First-principles data

At the harmonic transition-state theory on RPBE//rev-vdW-DF2 level, the reaction Ir(acac)(CO)2* → Ir(acac)(CO)* + CO* on Ir(111) precovered with 1.2 acac per nm² (1.61 nm² cell, acac: acetylacetonate) (remark: may be too fast, as any rise to the separated fragments isn't counted) shows a log10 of the forward rate constant in s⁻¹ (200 °C) of 10.0, a log10 of the forward rate constant in s⁻¹ (300 °C) of 10.7, a log10 of the forward rate constant in s⁻¹ (400 °C) of 11.2 and a log10 of the reaction probability per collision from the gas (300 °C, if the layer doesn't block it) of -5.7.
At the HSE06 + Boltzmann transport with a constant mean free path level, hexagonal MgAuGa in P6̄2m (r2SCAN-relaxed structure) (remark: the same calculation in r2SCAN missed its lab check; the mean Hall coefficient's sign depends on the scattering that is assumed) shows an ordinary weak-field Hall coefficient at 295 K (negative if electron-like) (field along a) of -0.258 ×10⁻¹⁰ m³/C, an ordinary weak-field Hall coefficient at 295 K (negative if electron-like) (field along c) of 0.215 ×10⁻¹⁰ m³/C and an ordinary weak-field Hall coefficient at 295 K (negative if electron-like) (averaged over directions) of -0.100 ×10⁻¹⁰ m³/C.